First-principles data

H-covered Si(110) surface, apart from the reacting sites, reaction F* + H* → HF(g) (recombinative desorption) at two bonded surface atoms (Si-F and Si-H), periodic surface cell, 1.25 nm²; HSE06-D3(BJ)//r2SCAN+rVV10 (remark: not checked against measurements); E_rxn to fully separated products 3.08 eV; reaction energy with products still adsorbed 2.84 eV; product desorption energy 0.24 eV
gas-phase DEA reaction e⁻ + PbS → Pb + S⁻; CCSD(T)//ωB97X-D3(BJ) (remark: not checked against measurements; an atom's spin-orbit lowering may be too small); thermodynamic threshold energy at 0 K 1.79 eV
bare W(110) surface against an AlN(0001) surface with mixed NH2/NH3 termination, three NH2 for every NH3 on the top Al atoms, initial uptake of tetrakis(dimethylamido)hafnium after the inhibitor acetic acid (100 Pa; a full layer wherever it stays), at 10 Pa precursor; transition-state theory on r2SCAN+rVV10 (no better than guessing on published processes) (remark: this method missed its lab check on sticking probabilities; first steps on ideal surfaces, not a film's selectivity; this approach missed its lab check on selectivity; uptake on W(110) is rough); log10 of the W(110)/AlN uptake rate ratio at 150 °C -25.5; log10 of the W(110)/AlN uptake rate ratio at 250 °C -21.1; log10 of the W(110)/AlN uptake rate ratio at 350 °C -18.1
cleavage of iodine from surface-bound SiI3N(CH3)2, with SiI2N(CH3)2 and I both staying adsorbed, on NbSi2(10-12) terminated by silicon; rev-vdW-DF2 (remark: not checked against measurements); reaction energy at infinite separation of the adsorbed species -1.73 eV
baddeleyite-type hafnium oxide, Ta interstitial, spin magnetic moments of 1 and 0 μB in charge states +4 and +3, respectively; HISS (remark: the spin is unsure; an unsure charge correction; such barriers missed their lab check, and real ones can be far lower); Eb,n (classical, CC diagram, q = +4 before capture) 1.45 eV; Marcus electron-capture barrier, q = +4 1.25 eV
a-SiO2 (4.1 Si-CH3/nm²), reaction HfCl4 → HfCl3* + Cl* (opening one of the surface's Si-O bonds), surface cell area 1.45 nm², p = 10 Pa; transition-state theory on optB88-vdW//r2SCAN+rVV10 (remark: r2SCAN+rVV10 missed its lab check on sticking probabilities; an unconfirmed saddle; may include the release of crowding strain; one patch of a glass that a learned potential made; the slab may have a lower form; with estimated vibrations); Arrhenius activation energy of the reaction from the adsorbed state at 250 °C 1.89 eV; base-10 logarithm of the unimolecular rate constant from the adsorbed state in s⁻¹ at 250 °C -5.0; common logarithm of the rate coefficient for the reverse process (per second) at 250 °C -10.4; log10 of the reaction probability at 250 °C -13.3
reaction Mo(PhEt)2* → Mo(cyclo[C(CHCH3)CHCHCHCHCH])(PhEt)* + H* on Mo(110) precovered with 0.6 PhEt per nm², 1.75 nm² cell, PhEt: ethylbenzene; RPBE//rev-vdW-DF2; ΔΔE_TS (covered − clean, each vs. gas phase) 0.25 eV
the reaction SiBr3CH3* → SiBr3* + CH3* on Si-terminated C49-TiSi2(021) (axes a < c < b); rev-vdW-DF2 (remark: this method missed its lab check); barrier height from the adsorbed reactant to the transition state 1.64 eV; apparent activation barrier, referenced to the gas-phase reactant 1.19 eV
InGaZnO4 with an amorphous structure, Zn atom (bonded to 4 O; 3.23 Å from the defect) at interstitial H (charge -1; as H on metal; nearest metals Ga at 1.7 Å, Zn at 1.7 Å, Zn at 2.8 Å, Ga at 3.1 Å and Zn at 3.2 Å); r2SCAN (remark: such values missed their lab check; a learned potential made the glass; usually not the lowest form at this charge); electric quadrupole interaction constant C_Q(⁶⁷Zn) -16.7 MHz; EFG asymmetry parameter η 0.77
clean RuAl(110) slab, Cl atom (bonded to Al, and to Ru of the surface; one of 2 alike) of intact adsorbed AlCl3, adsorbate coverage of 1.00 per nm²; PBEsol ΔSCF on r2SCAN+rVV10 geometries (remark: its lab check passed, but had no case like this; at best metastable, as a reacted form is lower); binding energy of the Cl 2p3/2 photoemission line (zero at the Fermi level, calibrated using one measured line) 198.92 eV
polar orthorhombic (Pca21) HfO2 with Zr on 25% of the cation sites, stress-free, one quasi-random Hf24Zr8O64 cell; HSE06; unit-cell parameter a 5.250 angstrom; lattice constant b 5.040 angstrom; c-axis lattice constant 5.067 angstrom
cubic zinc-blende Al0.67Sc0.33N with 16.7% of the cations substituted by Y, fully relaxed, single Al24Sc16Y8N48 SQS; HSE06 on r2SCAN+rVV10 geometries (remark: not checked against measurements); E − Ewz 159.3 meV per formula unit
BN(C(CH3)(NCH3))(CH3)* → Me-amd* + B* on Ru(10-11), Me-amd: N,N'-dimethylacetamidinate; rev-vdW-DF2 (remark: not checked against measurements); reaction energy at infinite separation of the adsorbed species -0.06 eV
CH2NCCH/NiSi(111) with mixed Ni/Si termination; RPBE//rev-vdW-DF2 (remark: the same calculation in rev-vdW-DF2 missed its lab check on binding energies); Gibbs adsorption energy within the harmonic approximation at 200 °C and 10 Pa -1.01 eV; Gibbs adsorption energy within the harmonic approximation at 300 °C and 10 Pa -0.70 eV; Gibbs adsorption energy within the harmonic approximation at 400 °C and 10 Pa -0.38 eV
WSi2, (3 3 -2) surface, C11b structure, unreconstructed, vicinal to (110), third lowest-energy edge termination in PBEsol at midway chemical potentials, whose least coordinated atom is W with 5 neighbours, with 1 fewer Si atom per period than the crystal and its terraces would have; r2SCAN+rVV10 on rescaled PBEsol geometries (remark: not checked against measurements); work function Φ 4.05 eV
c-CeO2(100) (fluorite, Fm-3m, free-standing slab, 6 cation layers), H2O coverage of 1 per 29 Å² on each side; one-shot HSE06 on r2SCAN+rVV10 orbitals and geometries (remark: the same calculation in r2SCAN+rVV10 missed its lab check); surface energy (mean of both faces, relative to the crystal and free H2O at 0 K) 0.73 J/m2; energy of adsorption on the initially bare film, per H2O (negative when energetically favoured) -1.424 eV
Mo5Si3 [I4/mcm], Mo vacancy, site of multiplicity 16 and symmetry m..; PBEsol + dilute-defect thermodynamics with r2SCAN vibrations (remark: the same calculation in r2SCAN missed its lab check on diffusion in compounds); log₁₀ of the thermal-equilibrium defect concentration per lattice site at 400 °C at exact stoichiometry -14.5; log10 of the equilibrium defect site fraction (per lattice site) at 400 °C, 0.2 at.% Mo excess -16.8; log10 of the equilibrium defect site fraction (per lattice site) at 400 °C, 0.2 at.% Si excess -12.1
aqueous [V(OH)(H2O)5]⁺, octahedral, quartet; ωB97M-V/SMD//B3LYP-D4 with no outer waters; energy of the highest occupied molecular orbital -6.987 eV; orbital energy of the possibly diffuse LUMO 0.433 eV; continuum solvation energy -360.9 kJ mol⁻¹; molecular dipole moment referenced to the center of mass 7.64 D
gas-phase dissociative electron attachment e⁻ + Sn(hmds)2 → Sn(hmds) + hmds⁻, hmds: bis(trimethylsilyl)amido; PBE0-D3(BJ)//ωB97X-D3(BJ) (remark: not checked against measurements); thermodynamic threshold energy at 0 K 0.83 eV
hydroxylated (001) face of anatase-phase TiO2 bearing 4.7 terminal OH groups per square nanometer, surface O atom (bonded to Ti, and to Ti of the adsorbate; accepting an H bond from O; 0.3 Å below the adsorbate-free surface's top heavy atom) beside the adsorbed product of the step O-H* + O-Ti(NMe2)3* → (O)2Ti(NMe2)2* + HNMe2 (earlier: Ti(NMe2)4 binds at O-H and loses NMe2 as HNMe2), adsorbate coverage of 0.78 per nm²; HSE06 ΔSCF on r2SCAN+rVV10 geometries (remark: its lab check passed, but had no case like this; the real surface's full reconstruction is left out; the product may have lower forms); O 1s XPS peak position on a binding-energy scale zeroed at the adsorbate-free surface's vacuum level and calibrated with one measured line 535.90 eV; ΔBE(O 1s) vs. the substrate peak 0.15 eV
MoSi2 (molybdenum disilicide) [I4/mmm, #139], (110) slab, axes: 3.2 × 3.2 × 7.9 Å; RPBE//rev-vdW-DF2 (remark: not checked against measurements); surface energy 2.01 J/m2
a 6-atom Ta cluster on bare GaN(10-10), unreacted with the surface; HSE06+D3(BJ)//r2SCAN+rVV10 (remark: the same calculation in r2SCAN+rVV10 missed its lab check; a larger cell may hold a lower, longer shape; rests on an intact structure that is metastable against reacting with the surface; the flat form isn't level); energy of the heaped or upright form less the flat-lying form 0.80 eV
bixbyite indium oxide, H–Ga defect pair (H_i–Ga_In), charge +1, C1 symmetry, local vibrational mode: the 2nd highest of 4, a bend or wag of H across its bond to O; RPBE at r2SCAN's lattice; harmonic frequency 999 cm-1
gaseous Hf(NH2)2, name: diamidohafnium; ωB97M-V without VV10//ωB97X-D3(BJ) (remark: not checked against measurements; the spin-orbit correction may lower a closed shell slightly too much); electronic contribution to the mean static polarizability 14.6 Å³